Simulation summary

| compound | space group | case | method | remark | result |
|---|---|---|---|---|---|
| IMgRb2Sb | P4/nmm, #129 | spin-unpolarized | optB86b-vdW | - | calculated min. direct gap 1.03 eV |
| Fe2GeO5 | I4_1/amd, #141 | - | r2SCAN+U | - | calculated density 4.54 g/cm³ |
| CuFeNa2O4 | P-1, #2 | - | r2SCAN+U | - | net magnetic moment μ 0.00 Bohr magnetons per atom |
| Sm2MnSbO7 | Imma | - | r2SCAN+U | 4f levels left out | calculated min. direct gap 0.70 eV |
| Sn3Br2Cl4 | Amm2 | - | DFT-HSE06 | - | calculated min. direct gap 3.47 eV; calculated band gap in the presence of spin-orbit coupling 3.29 eV |
| L-antimony(III) oxyfluoride | - | - | r2SCAN+rVV10 | - | ε(0) 19.2 |
| CSeY2 | R-3m, #166 | - | DFT-r2SCAN | - | ΔEf -1.41 eV atom⁻¹ |
| NdZnPO | R-3m | - | DFT-PBE | - | ΔEf -1.81 eV atom⁻¹ |
| CaP2Tl2 | P6_3/mmc, #194 | - | DFT-r2SCAN | - | V/N 26.2 Å³ per atom |
| FeGeNi | P-62m, #189 | - | DFT-r2SCAN | - | largest atom-resolved magnetic moment 2.79 μ_B; spontaneous magnetization 0.00 T; Fermi-level spin polarization magnitude 0.0 %; energy change from FM to the most stable non-FM ordering -41 meV per magnetic atom |
| GdPd2Si | Pnma, #62 | - | DFT-r2SCAN | - | net magnetic moment μ 1.81 Bohr magnetons per atom |
| CuGaP2S6 | P-31c | - | r2SCAN+rVV10 | - | calculated density 3.34 g/cm³; E_coh 3.66 eV atom⁻¹ |
| LiO4ScSn | Imma, #74 | - | DFT-r2SCAN | - | V/N 12.2 Å³ per atom |
| Pt3Sb2Ti3Zn | Cc, #9 | - | DFT-r2SCAN | - | net magnetic moment μ 0.00 Bohr magnetons per atom |
| F2Nb3O4Rb | C2, #5 | - | DFT-r2SCAN | - | V/N 16.1 Å³ per atom |
| TlHgF3 | R3c | no spin | r2SCAN+rVV10 | - | ΔEf -1.76 eV atom⁻¹ |
| Be2As2O7 | Pm | - | r2SCAN+rVV10 | - | shear modulus μ 64 GPa; Young's modulus 165 GPa |
| Ce4Cs7F24Na5 | P2_1, #4 | - | r2SCAN+U | - | calculated energy gap 2.11 eV |
| NiGa3 | P-3m1 | - | DFT-r2SCAN | - | ΔEf -0.22 eV atom⁻¹ |
| manganotapiolite (manganese tantalate) | - | double counting: following, kelvin: 600 | PBEsol+DMFT at 600 K | - | magnetic-ion contribution to the states at the poorer edge of the DMFT gap (0 if there is no gap or a wide band sets it) 0.0 % |
| potassium orthovanadate | I-43m, #217 | - | DFT-r2SCAN | - | calculated density 2.76 g/cm³; energy above the lowest-energy combination of other phases 71 meV/atom; E_coh 4.62 eV atom⁻¹ |
| AlPt4Sc | P4/mmm, #123 | - | DFT-r2SCAN | - | calculated density 15.42 g/cm³; E_coh 6.20 eV atom⁻¹; total DOS at the Fermi energy 0.179 per eV per atom |
| AuI2Tl | P4_2/m, #84 | - | DFT-HSE06 | - | net magnetic moment μ 0.00 Bohr magnetons per atom |
| Y2Ti2O5S2 | I4/mmm | - | DFT-HSE06 | - | ΔEf -3.09 eV atom⁻¹ |